DFT results

r²SCAN+rVV10 gives the reaction Ru(tmm)(CO)3 → C7H5O3Ru* + H* (by C-H scission; Ru(tmm)(CO)3 = tricarbonyl(trimethylenemethane)ruthenium) at a full inhibitor layer of acetone (bound by acetone → C3H5O* + ½ H2; 4.4 per nm²), less one molecule per cell, on bare Ru(0001) (1.57 nm² cell) (remark: an unconfirmed saddle; the inhibitors move aside, over an unknown barrier) a transition-state Bader charge of the reacting Ru atom of 0.11 e, a transition-state Bader charge of the reacting C atom of -0.35 e and a transition-state Bader charge of the reacting H atom of -0.05 e.

r²SCAN+rVV10 predicts that the reaction RuO4 → RuO3* + O* at a full inhibitor layer of butyl(dimethylamino)dimethylsilane (bound by SiMe2(nBu)(NMe2) → SiC8H20N* + ½ H2; 1.3 per nm²) on Cu(111) (clean surface) (1.48 nm² cell) has a transition-state Bader charge of the reacting Ru atom of 1.48 e and a transition-state Bader charge of the reacting O atom of -1.03 e.